[r2SCAN] AgSc₆C₄ (Cmcm, orthorhombic): mean Bader basin volume (Sc) = 10.8 Å³, mean Bader basin volume (Ag) = 30.3 Å³, mean Bader basin volume (C) = 18.8 Å³
[r2SCAN] AlGaIrRh (P4mm, tetragonal): mean Bader basin volume (Rh) = 18.4 Å³, mean Bader basin volume (Ir) = 20.7 Å³, mean Bader basin volume (Ga) = 10.2 Å³, mean Bader basin volume (Al) = 4.5 Å³